DFT results

| formula | space group | system | method | remark | principal ⁹¹Zr hyperfine value (smallest in size) [MHz] | principal ⁹¹Zr hyperfine value (middle in size) [MHz] | principal ⁹¹Zr hyperfine value (largest in size) [MHz] |
|---|---|---|---|---|---|---|---|
| monoclinic ZrO2 | P21/c | Ga on Zr's site next to Sc on Zr's site, charge -1, spin 1/2, about C1 symmetry, nucleus: Zr with 7 O at 2.05 to 2.29 Å, 4.75 Å from the atom with the most spin | HSE06 | this charge is never the stable one; the isotropic part is numerically unsure by about 3 MHz; the isotropic part lacks core polarization | -0.04 | -0.10 | -1.85 |
| HfZrO4 | Pc | W on Hf's site next to a vacancy of O, polar orthorhombic phase, Hf and Zr in alternate (001) planes, charge 0, spin 1, on the O site with 2 Hf and 2 Zr at a mean 2.19 Å, about C1 symmetry, nucleus: Zr with 7 O at 2.04 to 2.29 Å, 3.46 Å from the atom with the most spin | HSE06 | hardly checked against measurements for such a metal; the isotropic part is numerically unsure by about 3 MHz; the isotropic part lacks core polarization | -4.96 | -5.56 | -6.27 |